rev-vdW-DF2//r²SCAN+rVV10 run on TiN(111) surface with a full O monolayer at bulk-continuation N sites, one in three O present as O-H, reaction O-H* + HfCp2Me2 → O-Hf(C5H5)2Me* + CH4 (HfCp2Me2 = bis(cyclopentadienyl)dimethylhafnium), A = 0.93 nm² per cell (remark: r2SCAN+rVV10 missed its lab check on barriers; a higher saddle may lie on the way) finished: E_a from the adsorbed state = 0.75 eV, transition-state energy relative to the separated reactants = -0.11 eV
HSE06 + a hydrogenic model with r²SCAN's band mass run on ordered Ge0.25Si0.75 (space group No. 115), P-for-Ge substitution, ordered alloy (remark: this method missed its lab check) finished: (0/+1) thermodynamic transition level above the valence band edge = 0.90 eV, (0/+1) thermodynamic transition level below the conduction band edge = 0.03 eV
r²SCAN + T-matrix and Boltzmann transport run on wurtzite GaN (space group P63mc), interstitial Si, charge +4, no free-carrier scattering, 1e20 defects/cm³, averaged over directions (remark: this method missed its lab check on dopants that give free carriers; the defect's scattering is probably a little low) finished: reduction in lattice thermal conductivity at 300 K = 67 %, added lattice thermal resistivity Δ(1/κ_L) at 300 K = 8.5 m K/kW
rev-vdW-DF2 run on reaction Al(hfac)* → Al* + hfac* on Rh(111), hfac: hexafluoroacetylacetonate (remark: this method missed its lab check) finished: reaction barrier measured from the adsorbed reactant = 1.45 eV
r²SCAN with HSE06 band edges run on anatase titania (space group No. 141), Fe-for-Ti substitution (remark: less sure for a partly filled d or f shell; a charge may not be stable; the host's gap is unsure; this method missed its lab check) finished: (0/+1) thermodynamic transition level above the valence band edge = 1.48 eV, (0/+1) thermodynamic transition level below the conduction band edge = 2.15 eV, (−1/0) thermodynamic transition level above the valence band edge = 1.55 eV, (−1/0) thermodynamic transition level below the conduction band edge = 2.09 eV
r²SCAN+rVV10 run on hydroxylated m-HfO2(-111) with terminal and bridging OH coverages of 2.3 and 2.3 nm⁻², C atom (bonded to 3 H and C) of intact adsorbed butanal, coverage 0.76 × 10¹⁴ cm⁻² (remark: a bond of the surface opens) finished: carbon–hydrogen bond length = 1.09 Å, d_C-C = 1.52 Å, Δz above the uppermost heavy atom of the adsorbate-free surface = 3.3 Å
DFT-r2SCAN run on interstitial H in amorphous In-Ga-Zn oxide (In:Ga:Zn = 3:2:1) (remark: a learned potential made the glass; not checked against measurements) finished: site-to-site spread (SD) of the lowest single-hop O–O proton transfer barrier, q = +1 = 0.27 eV
PBEsol ΔSCF on r²SCAN+rVV10 geometries run on 1 ML H(fcc)/Ru(0001), C atom (in C11H24HfN3, which has no bond to the surface; bonded to 3 H and N; 7.1 Å above the adsorbate-free surface's top heavy atom; one of 5 alike) of reacted HfCp(NMe2)3 (turned into C11H24HfN3 (with H from the slab, with no bond to the surface)), coverage 0.99 × 10¹⁴ cm⁻² (remark: its lab check passed, but had no case like this; other products may be lower; the hole is probably overscreened in this small cell; a charge-transfer final state, so the main line may lie higher) finished: C 1s BE (vs. E_F, one-point calibration to experiment) = 287.12 eV
r²SCAN with semicore states run on amorphous In-Ga-Zn oxide (In:Ga:Zn = 5:1:6), Zn atom (bonded to 4 O at 1.92 to 2.02 Å), defect-free, quenched sample 2 (remark: such values missed their lab check; a learned potential made the glass) finished: zinc-67 quadrupolar coupling C_Q = -15.5 MHz
rev-vdW-DF2 run on the reaction Mo(N(CH3)2)3(NH)* → Mo(N(CH3)2)3N* + H* on Mo/N-terminated β-Mo2N(001) finished: nitrogen-hydrogen distance in the activated complex (bond being broken) = 1.40 Å, magnitude of the TS imaginary frequency with the slab atoms held fixed = 1243 cm⁻¹, net adsorbate charge at the transition state from Bader analysis = -0.94 e, ZPE correction to the forward barrier = -0.16 eV
r²SCAN + harmonic transition-state theory run on titanium aluminide (TiAl) (space group No. 123), B_i diffusion, in the direction of most rapid transport, [001] (remark: not checked against measurements; run without spin, though r2SCAN would give the crystal moments) finished: common logarithm of the diffusion constant in m² s⁻¹ at 100 °C = -35.3, common logarithm of the diffusion constant in m² s⁻¹ at 400 °C = -21.9, common logarithm of the diffusion constant in m² s⁻¹ at 800 °C = -15.6, effective activation energy of diffusivity, −k_B d(ln D)/d(1/T), at 400 °C = 2.24 eV, log10 of the diffusion pre-exponential factor D_0 (m²/s) at 400 °C = -5.1
DFT-PBEsol run on face-centered cubic gold, diffusion of Au-site Ru via Au vacancies, path: the lowest for long-range travel finished: migration energy = 1.61 eV
r²SCAN+rVV10 run on Si at the coincidence interface of Ir(111) with two sheets of graphene, one solute atom per 0.83 nm², matched at 13:16 surface cells, rotated by 13.9°, graphene strained by -0.5% and -0.5% (remark: not checked against measurements; an idealized interface, with no sites tried inside the graphene) finished: free-surface segregation energy from a substitutional site in bulk Ir (negative if bound) (solute on the graphene fracture surface) = 4.63 eV
PBEsol (partly with r²SCAN force constants) + T-matrix and Boltzmann transport run on wurtzite zinc(II) oxide (space group No. 186), Nb-for-Zn substitution, defect charge +3, conc. 1E20 cm-3, w/o free-carrier scattering, directional avg. (remark: the same calculation in r2SCAN missed its lab check on dopants that give free carriers; the defect's scattering is probably a little low; the change in the bonds probably reaches beyond the atoms calculated) finished: lattice thermal conductivity at 300 K with defect scattering from force-constant changes only = 24.3 W m⁻¹ K⁻¹
PBE0-D3(BJ)//ωB97X-D3(BJ) run on gas-phase dissociative electron attachment e⁻ + Ir(OMe)2 → Ir(OMe)⁻ + OCH3 (remark: not checked against measurements; a ground state's spin is unsure) finished: 0 K thermochemical threshold energy = 2.19 eV
r²SCAN+rVV10 run on O-modified H:Si0.5Ge0.5(100)-(2×1) (1.6 O adsorbed per nm², initially one H per dimer atom), reaction H2O(g) → O(surface) + H2(g), surface area of 1.23 nm² per cell (remark: this method missed its lab check on metals; a rebuilt layer, which a real surface needn't reach; one random arrangement of the alloy) finished: coverage-averaged reaction energy, 0 → this coverage = -1.20 eV
HSE06 on r²SCAN geometries run on amorphous Ga-Zn oxide (Ga:Zn = 1:1), O atom (neighbours Ga at 1.86 Å (which has 4 O), Ga at 1.91 Å (4 O), Zn at 1.97 Å (3 O); 2.43 Å from the defect) at an O vacancy (charge +1; the missing O was bonded to 1 Ga and 3 Zn; nearest metals Zn at 1.9 Å, Zn at 1.9 Å, Ga at 2.0 Å, Zn at 2.1 Å and Zn at 3.7 Å) (remark: not checked against measurements; a learned potential made the glass; this form is never the stable one in HSE06) finished: isotropic component of the ¹⁷O hyperfine tensor = -86.0 MHz, smallest-magnitude principal value of the ¹⁷O hyperfine tensor = -76.0 MHz, principal ¹⁷O hyperfine coupling constant of intermediate magnitude = -76.0 MHz, largest-magnitude principal component of the oxygen-17 hyperfine interaction = -104 MHz
HSE06 on r²SCAN+rVV10 geometries run on La-doped zinc-blende Ga0.75Sc0.25N (2.08% of cations replaced), zero pressure, one Ga35Sc12LaN48 SQS (remark: not checked against measurements) finished: valence-band-edge shift from the wurtzite phase, referenced to the anions = 0.10 eV, CBM offset from the wurtzite phase with alignment at the anions = -0.22 eV
harmonic transition-state theory on rev-vdW-DF2 run on elementary step PO* → O* + P* on the Si-terminated (111) surface of C54-TiSi2 (remark: this method missed its lab check on barriers) finished: log10(k_f/s⁻¹) at 200 °C = 11.3, log10(k_f/s⁻¹) at 300 °C = 11.6, log10(k_f/s⁻¹) at 400 °C = 11.8, log10(k_rev/s⁻¹) at 300 °C, per site at unit coverages = 3.1
r²SCAN+rVV10//rev-vdW-DF2 run on the reaction Al(CH3CH(CH2)CH3)Br2* → Al(CH3CH(CH2)CH3)Br* + Br* on Al-terminated Al3Ta(110) (remark: this method puts whole depositions too far uphill) finished: reaction energy with each species adsorbed separately = 0.41 eV
rev-vdW-DF2//r²SCAN+rVV10 run on SOCl2 adsorbed on amorphous SiO2 with 4.1 OH per nm², coverage 0.69 per nm², intact (remark: the same calculation in r2SCAN+rVV10 missed its lab check; one small patch, and a learned potential made the glass; the surface is metastable, as it has a lower form) finished: ΔE_ads (negative means binding) = -0.63 eV
transition-state theory with Eckart tunneling on r²SCAN-D4//ωB97X-D3(BJ) run on gas-phase protolysis RuCp2 + HI → RuCpI + CpH (remark: the same calculation in ωB97M-V missed its lab check on rates) finished: log10 rate constant (cm3 molecule-1 s-1, 100 °C, high-P limit) = -28.7, log10 rate constant (cm3 molecule-1 s-1, 200 °C, high-P limit) = -24.3, log10 rate constant (cm3 molecule-1 s-1, 300 °C, high-P limit) = -22.1, log10 rate constant (cm3 molecule-1 s-1, 400 °C, high-P limit) = -20.7
rev-vdW-DF2 run on MoCp(CO)2(NO) adsorbed on Mo(111) (remark: this method missed its lab check on binding energies) finished: free energy of adsorption with harmonic vibrational contributions at 200 °C and 10 Pa = -3.98 eV, free energy of adsorption with harmonic vibrational contributions at 300 °C and 10 Pa = -3.64 eV, free energy of adsorption with harmonic vibrational contributions at 400 °C and 10 Pa = -3.31 eV
rev-vdW-DF2 with spin-orbit coupling run on MoS2/WS2/MoS2 trilayer with AbA BcB CbC stacking (bottom to top), site order bottom to top, uppercase = anion, coherently strained layers (remark: not checked against measurements) finished: fraction of the CBM probability density in layer 2 from the bottom = 32 %, fraction of the CBM probability density in layer 3 from the bottom = 21 %
DFT-r2SCAN run on palladium silicide (Pd2Si) (space group No. 189), freestanding (0001) thin film (t = 0.19 nm), 1 atomic layer, both faces Pd/Si-terminated and cut 1.75 Å above the next Pd/Si layer finished: electronic density of states at the Fermi energy, N(E_F) = 0.567 states/(eV atom)
HSE06 on r²SCAN+rVV10 geometries run on rutile TiO2 with 2 Y_Ti and 1 V_O per 8-f.u. cell, energetically preferred among the configurations studied, mechanically free, space group No. 44 (Imm2) (remark: not checked against measurements) finished: calculated band-gap energy = 4.18 eV
HSE06 on r²SCAN geometries run on low-density a-InGaZnO4 (ρ = 4.75 g/cm³), In atom (bonded to 5 O; 3.55 Å from the defect) at an O vacancy (charge 0; the missing O was bonded to 2 In, 1 Ga and 1 Zn; nearest metals Zn at 1.8 Å, Ga at 1.9 Å, In at 2.6 Å, In at 2.6 Å and Ga at 3.3 Å) (remark: such values missed their lab check, which had only other elements; a learned potential made the glass) finished: ¹¹⁵In C_Q = 102 MHz
scalar-relativistic MP2 run on Zn–Os pair (neutral atoms, isolated), ΔE = E_pair − ΣE_atom, lowest electronic state identified (remark: not checked against measurements; lacks spin-orbit coupling, which matters here) finished: interaction energy at a separation of 1 Å = 165.1 eV, interaction energy at a separation of 1.1 Å = 102.7 eV, interaction energy at a separation of 1.2 Å = 64.63 eV, interaction energy at a separation of 1.3 Å = 41.32 eV, interaction energy at a separation of 1.4 Å = 26.86 eV, interaction energy at a separation of 1.5 Å = 17.37 eV
ωB97M-V//ωB97X-D3(BJ) run on gaseous W(CO)3(N2), name: tricarbonyl(dinitrogen)tungsten finished: energy of the relaxed cation relative to the cation at the neutral geometry = -0.20 eV, ΔE for anion relaxation from the neutral equilibrium structure = -0.09 eV
PBE0-D3(BJ)//ωB97X-D3(BJ) run on the gas-phase dissociative ionization e⁻ + Ru(CO)5 → Ru(CO)4 + CO⁺ + 2 e⁻ (remark: not checked against measurements) finished: 0 K thermochemical threshold energy = 15.42 eV
detailed balance with unit sticking on rev-vdW-DF2 run on surface-bound HF on silicon-terminated Mo3Si(110) (remark: this method missed its lab check on binding energies) finished: log10 of the thermal desorption rate constant k_des in s⁻¹ at 200 °C = 11.7, log10 of the thermal desorption rate constant k_des in s⁻¹ at 300 °C = 12.1, log10 of the thermal desorption rate constant k_des in s⁻¹ at 400 °C = 12.3
rev-vdW-DF2 run on PF adsorbed on Al/Ni-terminated NiAl(110) finished: net adsorbate charge (Bader partitioning of the electron density) = -1.01 e, work-function difference between the surface with and without the adsorbate, one adsorbate per 0.94 nm² = 0.26 eV, harmonic ν_max of the adsorbate = 745 cm⁻¹